Mn substituting for Ni at the coincidence interface of NiAl(110) with Si-terminated 3C-SiC(111), substituting for Ni 0.7 Å from the interface plane, one solute atom per 1.16 nm², matched at 10:14 surface cells, rotated by 10.9°, SiC strained by 1.4% and -0.6%; DFT (r2SCAN) (remark: not checked against measurements; an idealized interface, with no sites tried inside the SiC); segregation energy relative to a substitutional site in bulk NiAl (negative = favorable segregation): -0.63 eV